Calculated properties

- wurtzite ZnO (P63mc), Si on Zn's site next to a vacancy of Zn, charge +1, spin 1/2, about C1 symmetry, nucleus: Zn with 4 O at 1.94 to 2.00 Å, 2.0 Å from the atom with the most spin, the higher in isotropic coupling's size of 2 such: PBEsol on HSE06 geometries (remark: the isotropic part lacks core polarization) isotropic hyperfine coupling constant of ⁶⁷Zn -14.6 MHz, ⁶⁷Zn anisotropic hyperfine constant b (A∥ = a + 2b) -2.31 MHz
- formation of Mo(NH2)Cl3* and HCl* from Mo(NH2)Cl4* and H* on the (001) facet of β-Mo2N terminated by both molybdenum and nitrogen: harmonic transition-state theory on r2SCAN+rVV10//rev-vdW-DF2 (remark: the same calculation in rev-vdW-DF2 missed its lab check on barriers; may include the slab's own magnetism; only an estimate, as no saddle converged) base-10 logarithm of the per-site forward rate constant in s⁻¹ at 200 °C and unit coverages -7.3, base-10 logarithm of the per-site forward rate constant in s⁻¹ at 300 °C and unit coverages -3.6, base-10 logarithm of the per-site forward rate constant in s⁻¹ at 400 °C and unit coverages -1.0, log10 k_b (s⁻¹ per site, unit coverages) at 300 °C 7.0
- non-crystalline HfO2 on top of a single WSe2 monolayer, O atom (bonded to 2 Hf at 1.93 to 1.99 Å with an angle of 109°; 0.0 Å from the defect's centre; 1.5 Å into the amorphous HfO2 from the interface) at an O dangling bond (backed by two Hf) (charge -1; 1.5 Å into the amorphous HfO2 from the interface) in a stack: HSE06 ΔSCF on HSE06+D3(BJ) geometries (remark: atoms' shifts narrowly missed their lab check; one small model of the interface) ΔE_B(O 1s) referenced to the average line position inside the a-HfO2 layer without the defect -1.24 eV
- missing O atom near the interface of amorphous Al2O3 with amorphous InGaZn4O7, 5.2 Å into the amorphous Al2O3 from interface 1, total charge +2, reaction: H in the O vacancy + H on a nearby anion → the vacancy + H2: DFT (r2SCAN) (remark: one path at one site in one model; an end point may not be fully relaxed; may include a change elsewhere in the stack; more than one step, with one saddle converged; the reactants have a lower arrangement; the products have a lower arrangement; only H's modes are counted, with one too many at the saddle; not checked against measurements) ZPE correction to the forward barrier (H) -0.001 eV, zero-point vibrational energy (ZPVE) correction to the forward barrier height, deuterium case 0.000 eV, ZPE(transition state) − ZPE(final state) for hydrogen 0.030 eV, ΔZPE of the reverse barrier with deuterium 0.021 eV, reaction ZPE change, products minus reactants, with ¹H -0.030 eV, ZPE(final state) − ZPE(initial state), D isotope -0.021 eV
- orthorhombic antipolar ZrO2 (space group No. 61, Pbca) containing titanium on 6.25% of its cation sites, clamped to the polar phase's (111) plane at 0% biaxial strain, in its own lowest orientation, one quasi-random Zr30Ti2O64 cell: DFT-PBEsol (remark: not checked against measurements) energy difference from the polar Pca2_1 film, E − E_film(Pca2_1) -7.2 meV per formula unit
- the transition state of the gas-phase protolysis TaF5 + H2O2 → Ta(OOH)F4 + HF, singlet path: ωB97X-D3(BJ) breaking Ta–F bond length 2.21 angstrom, Mayer bond order of the scissile tantalum–fluorine bond 0.41, breaking H–O bond length 1.36 angstrom, Mayer bond order of the scissile hydrogen–oxygen bond 0.31, interatomic distance R(Ta-O) of the incipient bond 2.08 angstrom, BO_Mayer(Ta–O) of the forming bond 0.74
- the reaction C2H5* → C2H4* + H* on Si-terminated ZrSi2(021) (axes c < a < b): optB88-vdW//rev-vdW-DF2 (remark: the same calculation in rev-vdW-DF2 missed its lab check) reaction barrier measured from the adsorbed reactant 1.62 eV
- Σ7 (111) twist grain boundary in diamond-cubic C: DFT (r2SCAN) minimum C-C distance 1.44 angstrom
- a-HfO2 with an OH site density of 6.7 sites/nm², reaction O-H* + HfCl4 → O-HfCl3* + HCl at a full inhibitor layer of HCOOH (bound by HCOOH + OH* → CHO2* + H2O; 6.7 per nm²), less one molecule per cell,, 1.19 nm² cell, gas at 10 Pa: transition-state theory on ωB97M-V//r2SCAN+rVV10 (remark: not checked against measurements; from a constrained structure, not a true saddle; one patch of a glass that a learned potential made; other bonds change too; with estimated vibrations) log10(net TOF / s⁻¹) at 150 °C, without competing reactions -12.9, log10(net TOF / s⁻¹) at 250 °C, without competing reactions -8.9, log10(net TOF / s⁻¹) at 350 °C, without competing reactions -7.6
- gas-phase reaction ZnH → Zn + H: PBE0-D3(BJ) d(Zn-H) to the leaving ligand in the reactant 1.599 angstrom, total WMBO to the leaving ligand 0.59, reciprocal of the compliance constant of the bond that breaks 145 N/m, total Bader charge of the departing ligand in the reactant complex -0.32 e, unrelaxed electronic dissociation energy 98 kJ mol⁻¹
- regular Ge-O bond near the interface of GeO2 on Ge(001), 1.4 Å into the amorphous GeO2 from interface 1, total charge 0, reaction: Ge-O + HF → Ge-F + H-O: HISS + transition-state theory with a kT/h prefactor (remark: one path at one site in one model; may include a change elsewhere in the stack; not checked against measurements) base-10 logarithm of the reverse rate constant (s⁻¹) including zero-point energy at 125 °C 4.0, base-10 logarithm of the reverse rate constant (s⁻¹) including zero-point energy at 400 °C 7.9
- silylation channel of the gas-phase MoO2Cl2 + SiHCl3 reaction leading to MoO2(SiCl3)Cl + HCl: PBE0-D3(BJ)//ωB97X-D3(BJ) (remark: not checked against measurements) enthalpy barrier at 298 K with respect to the free reactants on the singlet potential energy surface 156.8 kJ mol⁻¹
- Ne + Fe system (two neutral atoms in free space), lowest electronic state found, spin-unrestricted: scalar-relativistic MP2 (remark: unlike r2SCAN's) net unpaired electron count at an internuclear distance of 0.25 Å 0.00
- CHCHC on the silicon-terminated IrSi(011) surface, Miller index referred to axes b < a < c: r2SCAN+rVV10//rev-vdW-DF2 (remark: the same calculation in rev-vdW-DF2 missed its lab check) E_f (vs. CH4(g), H2(g)) 4.24 eV
- ZrO2 in the amorphous state, one H2O molecule, at one cell's lowest site, centred 2.1 Å from the nearest atom of the undisturbed glass, closest contact H to O 1.40 Å: r2SCAN+rVV10 (remark: not checked against measurements; a learned potential made the glass; for the intact gas, which may also react with the glass) ΔE_sol (free gas → dissolved state, negative if exothermic) -0.90 eV, zero-point energy correction to the solution energy 0.10 eV
- RP-phase Ca3Zr2O7, (001) film at 0% biaxial strain, space group Cmc21, the ideal Ruddlesden-Popper cell's axes a ≤ b, single domain at 0 K and fixed strain: r2SCAN+rVV10 with PBEsol's Born charges and ε∞ (remark: not checked against measurements) out-of-plane differential permittivity averaged over fields from −1 to +1 MV/cm 21.7, through-thickness polarization induced by a 1 MV/cm field 1.83 μC cm⁻², stored energy density at an out-of-plane field of 1 MV/cm 0.91 J/cm³